Calculations on a surface Si atom (bonded to 3 Si, and to Zr of the adsorbate; 0.2 Å below the adsorbate-free surface's top heavy atom) beside intact adsorbed ZrCp(NMe2)3 on clean Si(100)-p(2×2) with buckled dimers (surface coverage 0.85 nm⁻²) with r²SCAN+rVV10 (remark: partly dissociated, with a bond stretched by over 18%) yield a shortest Si–Si bond length of 2.34 Å, a largest bond length d(Si–Si) of 2.38 Å and an interatomic distance of the Si-Zr bond (substrate to adsorbate) of 3.10 Å.